Computed values

Rh5CuAl4 in P4/mmm was studied in r2SCAN, where its ab-plane electron-phonon resistivity at room temperature equals 7.569 μΩ cm, its e-ph resistivity at room temperature (I ∥ c) equals 10.49 μΩ cm, its λe-ph equals 0.135 and its electron mean free path λ (300 K) equals 26.05 nm.
VSiSb in P4/nmm (on the lattice of NbSiSb) was studied in PBEsol (remark: doubtful), where its ab-plane electron-phonon resistivity at room temperature equals 34.87 μΩ cm, its e-ph resistivity at room temperature (I ∥ c) equals 46.90 μΩ cm, its λe-ph equals 0.090 and its electron mean free path λ (300 K) equals 13.15 nm.
Measurements on V2CGe (P63/mmc) at ambient pressure find a resistivity of 36 μΩ cm (300 K). V2CGe in P63/mmc (at 3 GPa) was studied in PBEsol, where its ab-plane electron-phonon resistivity at room temperature equals 19.91 μΩ cm, its e-ph resistivity at room temperature (I ∥ c) equals 27.15 μΩ cm, its λe-ph equals 0.441 and its electron mean free path λ (300 K) equals 5.073 nm.
Within r2SCAN, Mo₂LaSi₂C in P4/mmm is found to have an ab-plane electron-phonon resistivity at room temperature of 49.71 μΩ cm, an e-ph resistivity at room temperature (I ∥ c) of 55.10 μΩ cm, a λe-ph of 0.644 and an electron mean free path λ (300 K) of 3.648 nm.
Within PBEsol, Pd₂ZrMg in P4/mmm (remark: doubtful) is found to have an ab-plane electron-phonon resistivity at room temperature of 27.39 μΩ cm, an e-ph resistivity at room temperature (I ∥ c) of 20.49 μΩ cm, a λe-ph of 0.715 and an electron mean free path λ (300 K) of 4.813 nm.
Within r2SCAN, CuHfGe in P4/nmm is found to have an ab-plane electron-phonon resistivity at room temperature of 11.59 μΩ cm, an e-ph resistivity at room temperature (I ∥ c) of 12.84 μΩ cm, a λe-ph of 0.246 and an electron mean free path λ (300 K) of 12.34 nm.
Within r2SCAN, Al₃CoSc₃Ge₂ in P6̄2m is found to have an ab-plane electron-phonon resistivity at room temperature of 34.18 μΩ cm, an e-ph resistivity at room temperature (I ∥ c) of 30.58 μΩ cm, a λe-ph of 0.229 and an electron mean free path λ (300 K) of 8.914 nm.
Within r2SCAN, Cu₂Nb₃ in I4/mmm is found to have an ab-plane electron-phonon resistivity at room temperature of 19.48 μΩ cm, an e-ph resistivity at room temperature (I ∥ c) of 26.00 μΩ cm, a λe-ph of 0.510 and an electron mean free path λ (300 K) of 5.887 nm.
MoHfTa₂P₄ in P3m1 (on the lattice of Ta2NbMoP4) was studied in PBEsol (remark: doubtful), where its ab-plane electron-phonon resistivity at room temperature equals 37.04 μΩ cm, its e-ph resistivity at room temperature (I ∥ c) equals 73.37 μΩ cm, its λe-ph equals 0.181 and its electron mean free path λ (300 K) equals 9.087 nm.
Within r2SCAN, ordered Zr₀.₂₅Ti₀.₇₅Au in P4mm is found to have an ab-plane electron-phonon resistivity at room temperature of 17.17 μΩ cm, an e-ph resistivity at room temperature (I ∥ c) of 35.46 μΩ cm and an electron mean free path λ (300 K) of 8.107 nm.
Ga₂Mg in R32 was studied in r2SCAN, where its ab-plane electron-phonon resistivity at room temperature equals 18.18 μΩ cm, its e-ph resistivity at room temperature (I ∥ c) equals 16.80 μΩ cm, its λe-ph equals 1.421 and its electron mean free path λ (300 K) equals 4.560 nm.
V₂Ta₄C₃ in P3m1 was studied in r2SCAN, where its ab-plane electron-phonon resistivity at room temperature equals 25.09 μΩ cm, its e-ph resistivity at room temperature (I ∥ c) equals 24.23 μΩ cm, its λe-ph equals 0.204 and its electron mean free path λ (300 K) equals 12.21 nm.